the reaction Mo(acac)3(g) + 9/2 O2(g) → Mo(s) + 15 CO(g) + 21/2 H2(g) (acac: acetylacetonate) was studied in r²SCAN+rVV10//rev-vdW-DF2 (remark: this method missed its lab check, putting depositions too far uphill), where its electronic reaction energy ΔE_r equals 6.56 eV, its Gibbs reaction energy at 200 °C, all gases at 1 bar each equals -10.04 eV, its Gibbs reaction energy at 300 °C, all gases at 1 bar each equals -12.89 eV and its Gibbs reaction energy at 400 °C, all gases at 1 bar each equals -15.76 eV.
SiF2 adsorbate on non-crystalline SiO2 with an areal density of 4.1 OH groups per nm² (non-dissociative adsorption, θ = 0.69 nm⁻²) was studied in r²SCAN+rVV10 (remark: one small patch, and a learned potential made the glass; the surface is metastable, as it has a lower form; at best metastable, as a reacted form is lower in r2SCAN+rVV10), where its shortest Si_ads–O_surf bond distance equals 2.02 Å, its O-H(surf)···F hydrogen bond length (shortest, H···F) equals 1.87 Å and its largest Si-F bond length change upon adsorption equals 0.077 Å.
LuAlB4 in Cmmm (r2SCAN structure, axes c < a < b) was studied in r²SCAN + Boltzmann transport with a constant mean free path (remark: this method missed its lab check; the bands' parts of the mean Hall coefficient nearly cancel, so unequal scattering could change even its sign; so anisotropic that a polycrystal's value can lie far from the mean), where its ordinary low-field Hall coefficient R_H for B ∥ a at 295 K (negative for electrons) equals -4.20 ×10⁻¹⁰ m³/C, its ordinary Hall coefficient for B ∥ b and ω_cτ ≪ 1 at 295 K (R_H < 0 for electrons) equals 3.88 ×10⁻¹⁰ m³/C, its normal Hall coefficient at 295 K in a weak magnetic field parallel to c (negative for n-type conduction) equals -3.04 ×10⁻¹⁰ m³/C and its direction-averaged ordinary low-field Hall coefficient R_H at 295 K (negative for electrons) equals -1.12 ×10⁻¹⁰ m³/C.
Butanethiol adsorbed on β-Si3N4(0001) with 6.0 Cl and 6.0 NH per nm² (1.50 nm² cell) was studied in rev-vdW-DF2//r²SCAN+rVV10 (remark: not checked against measurements), where its molecular adsorption energy (negative if bound) equals -0.35 eV.
Within r²SCAN, a Ga atom (bonded to 5 O; 3.64 Å from the defect) at an O vacancy (charge 0; the missing O was bonded to 2 In, 1 Ga and 1 Zn; nearest metals Ga at 1.5 Å, Zn at 1.8 Å, In at 2.0 Å, In at 2.5 Å and Zn at 3.3 Å) in amorphous InGaZnO4 generated with a cooling rate of 3 K/ps (remark: such values missed their lab check; a learned potential made the glass) is found to have a ⁷¹Ga quadrupole coupling constant (C_Q) of 13.2 MHz and an EFG asymmetry parameter η of 0.56.
the formation of SiF3 and HF from SiF4 and a free H atom via gas-phase abstraction was studied in r²SCAN-D4//ωB97X-D3(BJ), where its ΔH_rxn at 298 K equals 112.9 kJ mol⁻¹.
Within HSE06 ΔSCF on r²SCAN+rVV10 geometries, a C atom (bonded to H and 2 C; one of 2 alike) of intact adsorbed Pt(MeCp)Me3 on clean (100) surface of silicon with p(2×2) ordering of buckled dimers (adsorbed at an areal density of 0.85/nm²) (remark: its lab check passed, but had no case like this; partly dissociated, with a bond stretched by over 18%; at best metastable, as a reacted form is lower; less sure, as electrons probably drifted into a level that the hole pulls down) is found to have a C 1s core ionization energy (relative to the vacuum level of the surface with no adsorbate, calibrated using one experimental peak) of 289.03 eV.
A C atom (in C2H3O2; bonded to 2 O and C) of reacted acetic acid (split into C2H3O2 (on Hf) and H (on O)) on hydroxylated monoclinic HfO2(-111), with 2.3 terminal OH and 2.3 bridging OH per nm² (coverage 0.76 per nm²) was studied in r²SCAN on r²SCAN+rVV10 geometries (remark: other products may be lower; less sure, as electrons probably drifted into a level that the hole pulls down), where its Bader charge of C with the core hole (hole charge included) equals 0.48 e and its Bader electron gain ΔN of the adsorbate in response to core ionization (overestimates the transferred charge) equals 0.28.
A C atom (bonded to 3 H and Pt, and to Ru of the surface; one of 2 alike) of intact adsorbed Pt(MeCp)Me3 on bare Ru(0001) slab (adsorbed at an areal density of 0.99/nm²) was studied in PBEsol ΔSCF on r²SCAN+rVV10 geometries (remark: not checked against measurements; partly dissociated, with a bond stretched by over 18%; at best metastable, as a reacted form is lower), where its C 1s core-level shift with respect to C bound to 3 H and Pt in gaseous Pt(MeCp)Me3 after adding the adsorbate-free surface's work function equals -0.38 eV.
Within r²SCAN, a threefold-coordinated Si atom with one dangling bond and three C neighbours, near the interface between SiO2 and 4H-SiC(1-100) (0.4 Å into the 4H-SiC from interface 2, Fermi level at the VBM of 4H-SiC, against H2 molecules) (remark: one site in one model; not checked against measurements) is found to have a ΔE_f (q = +1) from the H-terminated site of -0.49 eV and a ΔE_f (q = -1) from the H-terminated site of 3.93 eV.
Zn replacing Si in 4H-SiC (4H polytype, charge 0, spin 1, on the hexagonal site of Si, about Cs symmetry, nucleus: C with 4 Si at 1.89 to 1.90 Å, 2.95 Å from the atom with the most spin) was studied in DD-PBE0 on HSE06 geometries, where its A_iso(¹³C) equals 5.42 MHz, its dipolar ¹³C hyperfine coupling constant T (A∥ = a_iso + 2T) equals 2.80 MHz and its spin density integrated over the atom's Voronoi cell equals 0.050 electrons.
A Ti-vacancy complex (Ti_Ag–V_Ag) in Ag (minimum-energy geometry along the jump path) was studied in GGA-PBEsol, where its local magnetic moment on the solute atom equals 0.9 Bohr magnetons and its defect-induced change in total magnetic moment equals 1.4 Bohr magnetons.
An In atom (bonded to 6 O; 3.66 Å from the defect) at an O vacancy holding two H (charge 0; as two H on metals; the missing O was bonded to 1 In, 1 Ga and 2 Zn; nearest metals In at 1.9 Å, Zn at 2.4 Å, Zn at 2.4 Å, Ga at 2.7 Å and Zn at 3.4 Å) in amorphous indium gallium zinc oxide with an atomic ratio of In:Ga:Zn = 1:1:2 was studied in LAK on r²SCAN geometries (remark: such values missed their lab check, which had only other elements; a learned potential made the glass; includes a lasting rearrangement of the glass), where its C_Q(¹¹⁵In) equals 228 MHz.
Within B2GP-PLYP-D3(BJ)//ωB97X-D3(BJ), the gas-phase dissociation YCl3(NCMe) → YCl3 + MeCN (NCMe: acetonitrile) (remark: not checked against measurements) is found to have a dissociation energy at 0 K of 1.42 eV.
Within rev-vdW-DF2, F in place of one Co atom in the top plane of the Co/Si-terminated CoSi2(110) surface (F relaxes off the site) is found to have a F height above the topmost atoms of the clean surface of 1.39 Å, a distance of F from the ideal lattice position of 2.38 Å, a d_min(F–Si) of 1.64 Å, an AIM atomic charge q_F of -0.86 e and a maximum host-atom displacement of 0.24 Å.
An O atom (neighbours Ga at 1.90 Å (which has 4 O), Zn at 1.99 Å (4 O), In at 2.23 Å (6 O), In at 2.27 Å (5 O)) in amorphous indium gallium zinc oxide with an atomic ratio of In:Ga:Zn = 2:1:2 (quenched configuration 4, free of defects, after an energy-lowering rearrangement, broadening width 1 eV, measured ZnO peak used as the energy calibration standard) was studied in r²SCAN with a full core hole (remark: not checked against measurements; a learned potential made the glass), where its O K-edge σ_abs at peak 1 of 2 equals 1.01 Mb and its O K-edge XAS peak cross-section (peak 2 of 2) equals 1.13 Mb.